formula; symmetry; system; method; remark; result
conversion of adsorbed MoO(OH)Cl2 and adsorbed hydrogen into adsorbed MoOCl2 and adsorbed H2O on Mo(321); -; -; optB88-vdW//rev-vdW-DF2; "the same calculation in rev-vdW-DF2 missed its lab check; only an estimate, as no saddle converged; further bonds break past the saddle"; reaction barrier referenced to the separately adsorbed reactants 1.95 eV
reaction Ni(EtCp)2* → Ni(EtCp)* + (EtCp)* on Ni-terminated δ-Ni2Si(100) (axes b < a < c); -; -; harmonic transition-state theory on RPBE//rev-vdW-DF2; "the path may rise further; only an estimate, as no saddle converged"; "log10 of the forward rate constant in s⁻¹ at 200 °C -0.5; log10 of the forward rate constant in s⁻¹ at 300 °C 1.6; log10 of the forward rate constant in s⁻¹ at 400 °C 3.2; log10 of the reverse rate constant in s⁻¹ at 300 °C, per site at unit coverages -13.4; log10 of the reaction probability per gas-surface collision at 300 °C -15.4"
MgO; -; H_i–N_O, lowest-energy configuration for each charge state; HSE06 hybrid DFT; not checked against measurements; "minimum principal component of the elastic dipole tensor for q = 0 (positive = expansive) 1.9 eV; second-largest principal component of the elastic dipole tensor for charge state 0 (positive if the defect expands the lattice) 7.3 eV; largest principal value of the elastic dipole tensor in charge state 0 (positive for lattice expansion) 7.3 eV"
gas-phase ligand substitution of the iridium acetylacetonate complex Ir(acac)(CO)2 with BCl3 yielding IrCl(CO)2 and BCl2OC(CH3)(CHC(CH3)(O)); -; acac: acetylacetonate; PW6B95-D3(BJ)//ωB97X-D3(BJ); not checked against measurements; TS enthalpy at 298 K relative to separated reactants (singlet pathway, step 1 of 2) 1.1 kJ mol⁻¹
gas-phase reaction Ni(CO)3(NMe3) → Ni(CO)2(NMe3) + CO; -; -; a collision-limit estimate on ωB97M-V//PBE0-D3(BJ); not checked against measurements; "upper-limit estimate of log10(k_∞ / s⁻¹) at T = 200 °C 8.3; upper-limit estimate of log10(k_∞ / s⁻¹) at T = 300 °C 10.1; upper-limit estimate of log10(k_∞ / s⁻¹) at T = 400 °C 11.4"
CCHCH2CHCCH2CH2CHO* dissociation to CCHCH2CCCH2CH2CHO* + H* at the (0001) surface of ruthenium; -; -; r2SCAN+rVV10//rev-vdW-DF2; the same calculation in rev-vdW-DF2 missed its lab check; forward activation barrier from the adsorbed reactant 0.11 eV
monoclinic P21/c Hf0.5Zr0.5O2 with 12.5% cation-site Sb doping and 3.12% of O sites vacant for charge compensation; -; 0 GPa, Hf14Zr14Sb4O62 quasirandom supercell, single configuration; r2SCAN meta-GGA; -; "average clamped static dielectric constant 22.1; lowest principal static dielectric constant at constant strain 18.1; intermediate principal value of the clamped static dielectric tensor 22.4; highest principal static relative permittivity at constant strain 25.8"
gas-phase dissociation CoH2Cl⁺ (rearranged) → CoH2⁺ (rearranged) + Cl; -; -; ωB97M-V//ωB97X-D3(BJ); "not checked against measurements; unsure, as CCSD(T) disagrees"; dissociation energy D_0 2.67 eV
amorphous In-Ga mixed oxide with a molar In-to-Ga ratio of 1:2; -; "O atom (bonded to 1 In and 2 Ga; 2.75 Å from the defect) at an O vacancy holding one H (charge -1; as H on metal; the missing O was bonded to 4 Ga; nearest metals Ga at 1.7 Å, Ga at 2.0 Å, Ga at 2.2 Å, Ga at 2.2 Å and Ga at 3.3 Å)"; HSE06 on r2SCAN geometries; "such values missed their lab check; a learned potential made the glass; it may ionize in a larger cell; metals trap two of the electrons, and in HSE06 such forms are almost never as stable as charge +1"; C_Q(¹⁷O) 5.18 MHz
the aqueous cleavage of the Si-O bond of Si(CH2NH2)(OH)2-OSiH3 (a cluster model of a low-k film or a silane's monolayer) by HF; -; 3 further explicit waters, etchant at 1 mol/L, associative path; ωB97M-V/SMD//B3LYP-D4; "this method missed its lab check; the change with temperature is unreliable"; "ΔG‡ at 80 °C (maximum rise in G from the reactants or any prior minimum) 48.7 kJ mol⁻¹; common logarithm of the transition-state theory (TST) rate per bond per second in 1 molar etchant at 80 °C 5.7"
interstitial F in a stack of monoclinic HfO2(010) between TiN(001) electrodes with 3.7 more O per nm²; -; 10.7 Å from the electrode's outer plane at interface 1, in the monoclinic HfO2, 9.4×10¹³ per cm²; r2SCAN meta-GGA; one site in one model; "charge state of the defect when the electrode sets the Fermi level -1 e; Bader electrons gained by the electrode from the defect -0.44; Bader charge on F -0.81 e; nearest-neighbor distance of the F atom, to Hf 2.18 Å"
NH2/H-terminated AlN(10-10) (one NH2 on each surface Al, one H on each surface N); -; "band of the N-C stretch of CH3 bonded to N (mixed with the N-C stretch of CH2 bonded to C and N; skeletal bend at Hf bonded to five N; the highest in wavenumber of 3 such; one mode per cell) at the reacting site after the step N-H* + Hf(NEtMe)4 → N-Hf(NEtMe)3* + HNEtMe, 0.9 nm² supercell"; r2SCAN+rVV10; "not checked against measurements; noisy force constants; the product may have lower forms"; integrated IR absorption intensity per cell, polarised along the surface normal 1.0 km/mol
amorphous Al2O3 with 7.2 OH per nm²; -; "MoCl5 adsorbed on a full inhibitor layer of bis(dimethylamino)dimethylsilane (bound by SiMe2(NMe2)2 + H* → SiC4H12N* + C2H7N; 1.8 per nm²), 1.11 nm² cell"; r2SCAN+rVV10; "not checked against measurements; it binds more strongly between the inhibitors; one patch of a glass that a learned potential made; the slab has a lower form"; E_ads of the molecule (negative = bound) -0.68 eV
the gas-phase ion-pair formation e⁻ + AlCl2(NEt2) → AlCl2⁻ + NEt2⁺ (rearranged) + e⁻; -; -; r2SCAN-D4//ωB97X-D3(BJ); not checked against measurements; E_th (thermochemical, 0 K) 6.81 eV
amorphous InGaZnO_x (In/Ga/Zn molar ratio 10/1/1); -; "O atom (neighbours In at 2.08 Å (which has 6 O), In at 2.18 Å (6 O), In at 2.26 Å (6 O), In at 2.63 Å (5 O); 2.6 Å from the defect) at an O vacancy (charge 0; the missing O was bonded to 2 In and 1 Zn; nearest metals In at 1.7 Å, In at 1.9 Å, Zn at 2.1 Å, In at 3.4 Å and In at 3.5 Å), broadened by 1 eV, energy scale aligned to the experimental peak of ZnO"; r2SCAN with half a core hole; "such values missed their lab check; a learned potential made the glass; it may ionize in a larger cell"; "O K-edge absorption threshold (taken at a cross-section of 0.25 Mb) 530.97 eV; normalized first moment of the O K-edge XAS spectrum over 528–548 eV 538.16 eV; O K-edge XAS peak position (1st of 3 peaks) 533.4 eV; absorption peak position E_peak at the O K edge (peak 2 of 3) 538.8 eV; E_peak (O K-edge absorption, peak 3 of 3) 547.2 eV"
gas-phase dissociative ionization e⁻ + GeMeBr3 → GeMeBr2 + Br⁺ + 2 e⁻; -; -; B2GP-PLYP-D3(BJ)//ωB97X-D3(BJ); not checked against measurements; E_th (thermochemical, 0 K) 15.03 eV
Se + Ta system (two neutral atoms in free space); -; lowest-energy state found, with respect to the isolated atoms; scalar-relativistic PBE0; "not checked against measurements; lacks spin-orbit coupling, which matters here"; "potential energy of interaction with the atoms 1 Å apart 192.7 eV; potential energy of interaction with the atoms 1.1 Å apart 122.9 eV; potential energy of interaction with the atoms 1.2 Å apart 79.29 eV; potential energy of interaction with the atoms 1.3 Å apart 50.50 eV; potential energy of interaction with the atoms 1.4 Å apart 31.45 eV; potential energy of interaction with the atoms 1.5 Å apart 18.39 eV"
N2OSi2; Cmc21; Cd_Si defect; r2SCAN meta-GGA; this charge state isn't settled; "d_NN(Cd–O) at q = -2 2.06 Å; Cd dopant offset from the lattice site at q = -2 0.30 Å; d_NN(Cd–N) at q = -4 2.19 Å; Cd dopant offset from the lattice site at q = -4 0.83 Å"
amorphous In-Ga-Zn oxide (In:Ga:Zn = 2:3:1); -; "O atom (bonded to 3 Ga; 2.69 Å from the defect) at an O vacancy holding one H (charge -1; as H on metal; the missing O was bonded to 1 In and 2 Ga; nearest metals Ga at 2.0 Å, In at 2.1 Å, Ga at 2.2 Å, Ga at 2.6 Å and Ga at 3.4 Å)"; LAK on r2SCAN geometries; "such values missed their lab check; a learned potential made the glass; it may ionize in a larger cell; metals trap two of the electrons, and in HSE06 such forms are almost never as stable as charge +1"; C_Q(¹⁷O) 5.00 MHz
an isolated pair of neutral Ru and Au atoms; -; lowest electronic state found, relative to the separate atoms; scalar-relativistic r2SCAN; not checked against measurements; "potential energy of interaction with the atoms 1.5 Å apart 26.01 eV; potential energy of interaction with the atoms 1.6 Å apart 15.99 eV; potential energy of interaction with the atoms 1.8 Å apart 5.207 eV; potential energy of interaction with the atoms 2 Å apart 0.201 eV; potential energy of interaction with the atoms 2.2 Å apart -1.765 eV; potential energy of interaction with the atoms 2.4 Å apart -2.350 eV"
gas-phase oxidative addition Ru(cymene) + SiH2Cl2 → Ru(SiH2Cl)(cymene)Cl; -; cymene: p-cymene; ωB97X-D3(BJ); -; "reacting Si-Cl bond distance in reactant 2 2.04 Å; Mayer bond order of the second reactant's reacting silicon–chlorine bond 1.18; Hirshfeld charge on Si in the second reactant 0.35 e"
Pt; Fm-3m; Sb_Pt at the (111) CTB; RPBE on r2SCAN geometries; not checked against measurements; segregation energy at the site closest to the fault plane (negative = bound) -0.090 eV
van der Waals stack of two oppositely oriented ZrSe2 monolayers in the AbC AcB arrangement; -; strain: +2% biaxial, stacking order: bottom → top, anions: uppercase; rev-vdW-DF2; not checked against measurements; "VBM energy with the top-side vacuum level set to zero -5.843 eV; conduction band edge E_c relative to the vacuum level on the upper side -5.283 eV"
the gas-phase ion-pair formation e⁻ + Ti(vinyl)(OMe)3 → Ti(vinyl)(OMe)2⁺ (rearranged) + OCH3⁻ + e⁻; -; -; PBE0-D3(BJ)//ωB97X-D3(BJ); not checked against measurements; E_th (thermochemical, 0 K) 9.07 eV
Σ3 (110) twist grain boundary in fcc Ag; -; -; DFT (PBEsol); "not checked against measurements; a lower structure may exist; the work of separation may be too high; the cut leaves faces that lie above the crystal's plain ones"; work of separation (W_sep) 1.94 J m⁻²
zinc-blende CSi; -; Va_Si–N_C, 3C polytype, charge 0, spin 3/2, about C3v symmetry, nucleus: Si with 4 C at 1.88 to 1.89 Å, 4.61 Å from the atom with the most spin, mean of 6 alike; PBEsol on HSE06 geometries; "a state with opposed spins is lower; not HSE06's ground state"; atomic spin population (Voronoi partitioning) 0.007 electrons
amorphous InGaZnO_x (In/Ga/Zn molar ratio 1/1/4); -; "Zn atom (neighbours O at 1.91, 2.03 and 2.13 Å; H at 1.63 Å; nearest metal Zn at 2.93 Å; 1.63 Å from the defect) at interstitial H (charge -1; as H on metal; nearest metals Zn at 1.6 Å, Zn at 2.0 Å, Zn at 2.5 Å, Zn at 2.7 Å and Zn at 3.1 Å)"; LAK on r2SCAN geometries; "such values missed their lab check; a learned potential made the glass; usually not the lowest form at this charge"; "⁶⁷Zn quadrupolar coupling constant C_Q -26.8 MHz; asymmetry parameter η of the electric field gradient tensor 0.29"
the gas-phase dissociative ionization e⁻ + SiOI → SiO + I⁺ + 2 e⁻; -; -; ωB97M-V//ωB97X-D3(BJ); not checked against measurements; E_th (thermochemical, 0 K) 10.68 eV
amorphous In-Ga mixed oxide with a molar In-to-Ga ratio of 3:1; -; "O atom (bonded to 4 In; 2.48 Å from the defect) at an O vacancy (charge +2; the missing O was bonded to 4 In; nearest metals In at 2.0 Å, In at 2.2 Å, In at 2.3 Å, In at 3.0 Å and Ga at 3.2 Å)"; LAK on r2SCAN geometries; "such values missed their lab check; a learned potential made the glass"; C_Q(¹⁷O) -2.87 MHz
reaction Rh(acac)3* → Rh(CH3C(O)CHC(CH2)O)(acac)2* + H* on Si-terminated MnP-type RhSi(011) (axes b < a < c); -; acac: acetylacetonate; harmonic transition-state theory on RPBE//rev-vdW-DF2; "the barrier may be too low, as DFT didn't follow the whole path; the reactant is unbound in this method, so this means little"; "log10 of the forward rate constant in s⁻¹ at 200 °C 3.2; log10 of the forward rate constant in s⁻¹ at 300 °C 4.8; log10 of the forward rate constant in s⁻¹ at 400 °C 5.9"
amorphous hydrogenated silicon carbonitride (a-SiCN:H) containing 39 at.% hydrogen (Si36N22C28H54 model); -; reaction Si-H + H2 → Si-H + H2 of one molecule with one Si-H bond, one 1.46 Å bond chosen for a low-energy final state, first coordination shell 1 H + 3 N around the attacked Si and 1 Si around the leaving H; transition-state theory on r2SCAN+rVV10; "not checked against measurements; the glass is a bond-switching model; other bonds change too; may be several orders of magnitude too high; no tunnelling or back reaction"; "decadic logarithm of the rate coefficient in s⁻¹ for a molecule in the site neighbouring the bond at 25 °C -38.8; log10(r/s⁻¹) for the per-bond rate r at 25 °C and an equilibrium gas pressure of 1 bar -44.0"
polar orthorhombic (Pca21) ZrO2 with Nb on 12.5% of the cation sites and N on 6.25% of the anion sites; -; 0 GPa, Zr28Nb4O60N4 quasirandom supercell, single configuration; DFT (PBEsol); -; "average clamped static dielectric constant 28.8; low-frequency dielectric constant along [100], the long axis, at constant strain 24.4; static dielectric tensor component ε_22 at constant strain 31.2; ε_c at fixed strain (static, polar axis) 30.9"